- CaZn2Sn2 (#139): r2SCAN meta-GGA electronic DOS in a window of about ±0.2 eV centered on the Fermi energy 0.247 states/eV per atom
- Ti2Zn3Rh3 (#166): WC electronic DOS in a window of about ±0.2 eV centered on the Fermi energy 1.018 states/eV per atom
- La4CoPdN4 (#65): DFT (PBEsol) electronic DOS in a window of about ±0.2 eV centered on the Fermi energy 0.422 states/eV per atom, spin polarization around the Fermi energy -61.72 %, maximum site-projected spin moment 1.268 μB
- Hf2Ti2In (#47), +2% biaxial strain in the (001) plane, other dimensions held: DFT (PBEsol) electronic DOS in a window of about ±0.2 eV centered on the Fermi energy 1.116 states/eV per atom, average in-plane normal stress (+ tensile, − compressive) 4.530 GPa
- ordered ZrPtGa0.5Al0.5 (#187), +6.75% shear strain between [1-100] and [0001]: LAK electronic DOS in a window of about ±0.2 eV centered on the Fermi energy 0.582 states/eV per atom
- Y2Pt4MgGa (#164): LDA (VWN) electronic DOS in a window of about ±0.2 eV centered on the Fermi energy 0.430 states/eV per atom
- V (vanadium) (#223): DFT-LDA electronic DOS in a window of about ±0.2 eV centered on the Fermi energy 1.429 states/eV per atom
- PtPd3P (#12), +2% biaxial strain in the (001) plane: optB86b-vdW electronic DOS in a window of about ±0.2 eV centered on the Fermi energy 0.462 states/eV per atom, total energy per atom referenced to zero strain 11.73 meV atom⁻¹, average in-plane normal stress (+ tensile, − compressive) 6.014 GPa
- Ba2FeF6 (#139): DFT (PBEsol) electronic DOS in a window of about ±0.2 eV centered on the Fermi energy 0.512 states/eV per atom, spin polarization around the Fermi energy -100 %, maximum site-projected spin moment 3.311 μB [measured: ordered moment 3.46 μB (for Fe, 4.2 K)]
- Nb2BiS6 (#12): DFT-LDA electronic DOS in a window of about ±0.2 eV centered on the Fermi energy 0.184 states/eV per atom
- Ta2SnSe4 (#44): r2SCAN meta-GGA electronic DOS in a window of about ±0.2 eV centered on the Fermi energy 0.367 states/eV per atom
- FePt5 (#123): DFT-LDA electronic DOS in a window of about ±0.2 eV centered on the Fermi energy 1.389 states/eV per atom, spin polarization around the Fermi energy 7.88 %, maximum site-projected spin moment 2.751 μB
- Re3Si (#225): HISS electronic DOS in a window of about ±0.2 eV centered on the Fermi energy 0.384 states/eV per atom, average v_F 5.146 10⁵ m/s, polycrystalline shear modulus in the Voigt-Reuss-Hill approximation 81.97 GPa, Young's modulus (Voigt–Reuss–Hill average) 229.1 GPa, elastic stiffness coefficient c11 478.6 GPa, elastic stiffness coefficient c12 320.3 GPa
- AuSn4InSb4 (P2): rev-vdW-DF2 electronic DOS in a window of about ±0.2 eV centered on the Fermi energy 0.487 states/eV per atom
- ordered NbSSe0.5Te0.5, two-dimensional structure: HSE06 hybrid DFT electronic DOS in a window of about ±0.2 eV centered on the Fermi energy 0.379 states/eV per atom
- AuAlOSe (#129): LDA+U electronic DOS in a window of about ±0.2 eV centered on the Fermi energy 0.239 states/eV per atom
- Ga3AlNSb3 (#160): r2SCAN meta-GGA electronic DOS in a window of about ±0.2 eV centered on the Fermi energy 0.135 states/eV per atom
- A15 Mo3Ge (Pm-3n), at 6 GPa: LAK (remark: doubtful) electronic DOS in a window of about ±0.2 eV centered on the Fermi energy 0.470 states/eV per atom
- Al5Sn3 (#123): DFT (PBEsol) electronic DOS in a window of about ±0.2 eV centered on the Fermi energy 0.440 states/eV per atom
- AuGeSb (#216): optB88-vdW electronic DOS in a window of about ±0.2 eV centered on the Fermi energy 0.302 states/eV per atom, average v_F 7.476 10⁵ m/s, polycrystalline shear modulus in the Voigt-Reuss-Hill approximation 11.02 GPa, Young's modulus (Voigt–Reuss–Hill average) 31.37 GPa, elastic stiffness coefficient c11 94.43 GPa, elastic stiffness coefficient c12 55.83 GPa
- Sr3IrO6 (#225): DFT (PBEsol) electronic DOS in a window of about ±0.2 eV centered on the Fermi energy 0.469 states/eV per atom, spin polarization around the Fermi energy 15.89 %, maximum site-projected spin moment 1.137 μB
- LiVPt2 (#123): DFT (PBEsol) electronic DOS in a window of about ±0.2 eV centered on the Fermi energy 0.691 states/eV per atom, average v_F 4.593 10⁵ m/s, polycrystalline shear modulus in the Voigt-Reuss-Hill approximation 86.30 GPa, Young's modulus (Voigt–Reuss–Hill average) 211.7 GPa, elastic stiffness coefficient c11 350.6 GPa, elastic stiffness coefficient c12 71.56 GPa
- NbTe (niobium monotelluride) (#194), -1% biaxial strain in the (11-20) plane: r2SCAN meta-GGA electronic DOS in a window of about ±0.2 eV centered on the Fermi energy 0.416 states/eV per atom, average v_F 4.353 10⁵ m/s, total energy per atom referenced to zero strain 3.183 meV atom⁻¹, average in-plane normal stress (+ tensile, − compressive) -2.069 GPa
- MnS2 (manganese disulfide) (#42): LDA (VWN) electronic DOS in a window of about ±0.2 eV centered on the Fermi energy 0.732 states/eV per atom, average v_F 2.495 10⁵ m/s, spin polarization around the Fermi energy 60.00 %, maximum site-projected spin moment 1.501 μB [measured: MnS2 (Pa-3): ordered moment 5 μB (for Mn, 4.2 K)]